Simulation summary

## 4-layer GaSe in the AbbA-BaaB-AccA-CaaC stacking order, sites lettered from the bottom, anions in capitals
rev-vdW-DF2 results
remark: not checked against measurements; sensitive to the choice of valence shells
spacing between the facing atomic planes of layers 1 and 2 (from the bottom): 3.254 Å
spacing between the facing atomic planes of layers 2 and 3 (from the bottom): 3.221 Å
spacing between the facing atomic planes of layers 3 and 4 (from the bottom): 3.255 Å

## 6-layer stack of BN in Ab Bc Ca Ab Ca Ab stacking, sites lettered from the bottom, anions in capitals
optB86b-vdW results
remark: not checked against measurements
spacing between the facing atomic planes of layers 1 and 2 (from the bottom): 3.258 Å
spacing between the facing atomic planes of layers 2 and 3 (from the bottom): 3.250 Å
spacing between the facing atomic planes of layers 3 and 4 (from the bottom): 3.249 Å
spacing between the facing atomic planes of layers 4 and 5 (from the bottom): 3.247 Å
spacing between the facing atomic planes of layers 5 and 6 (from the bottom): 3.255 Å

## 6-layer MoS2 in AbA BcB AbA CaC AbA BcB stacking, sites lettered from the bottom, anions in capitals
optB86b-vdW results
remark: not checked against measurements
spacing between the facing atomic planes of layers 1 and 2 (from the bottom): 3.037 Å
spacing between the facing atomic planes of layers 2 and 3 (from the bottom): 3.035 Å
spacing between the facing atomic planes of layers 3 and 4 (from the bottom): 3.036 Å
spacing between the facing atomic planes of layers 4 and 5 (from the bottom): 3.036 Å
spacing between the facing atomic planes of layers 5 and 6 (from the bottom): 3.038 Å